Cu2HfSc3 [P4mm, No. 99]
functional: PBEsol
net magnetic moment μ: 0.20 Bohr magnetons per atom

BaO6RuV [P312, No. 149], (11-20)-oriented surface, 5.1 Å thin film
functional: HSE12
remark: not the ground state
net magnetic moment μ: 0.11 Bohr magnetons per atom

AlCo2Ir, thin film exposing the (110) face, thickness ≈ 7 Å, Cu substituted for the outermost Al
functional: HSE06
net magnetic moment μ: 1.15 Bohr magnetons per atom

GaMn2Zn [Fm-3m, No. 225]
functional: r²SCAN
net magnetic moment μ: 1.80 Bohr magnetons per atom

MnPd2Sn [Fm-3m, No. 225], (110)-oriented surface, 8.9 Å thin film
functional: HSE06
net magnetic moment μ: 1.18 Bohr magnetons per atom

epsilon-FeSi [P2_13, No. 198], (001)-oriented surface, 6.6 Å thin film
functional: r²SCAN
net magnetic moment μ: 0.90 Bohr magnetons per atom

Co5W [P-62m, No. 189], (10-10)-oriented surface, 3.8 Å thin film
functional: r²SCAN
net magnetic moment μ: 1.53 Bohr magnetons per atom

Cl6GeKV [P312, No. 149], (11-20)-oriented surface, 9.8 Å thin film
functional: LDA
net magnetic moment μ: 0.22 Bohr magnetons per atom